Compound & Symmetry & System & Theory & Remark & Isotropic component of the aluminum-27 hyperfine interaction [MHz] & Axial part b of the aluminum-27 hyperfine interaction (A∥ = A$_{iso}$ + 2b) [MHz] \\
\hline
α-Al2O3 & R-3c & Si on Al's site next to Zr on Al's site, charge -1, spin 1/2, about C1 symmetry, nucleus: Al with 6 O at 1.71 to 2.15 Å, 3.38 Å from the atom with the most spin & DD-PBE0 on HSE06 geometries & this charge is never the stable one; the isotropic part lacks core polarization & 15.1 & 1.02 \\
wurtzite AlN & P63mc & Hf on Al's site next to Sc on Al's site, charge -1, spin 1, about Cs symmetry, nucleus: Al with 4 N at 1.88 to 1.90 Å, 5.39 Å from the atom with the most spin, mean of 2 alike & DD-PBE0 on HSE06 geometries & the isotropic part lacks core polarization & 4.76 & 0.32 \\